Calculated properties

PBE+U predicts that monoclinic Bi₉NiZrGd₄ [P2/c, #13] has a ΔH_f of -0.41 eV per atom.

DFT-PBEsol gives W3Mn3Pt2 [P-6m2] a ΔH_f of -0.05 eV per atom.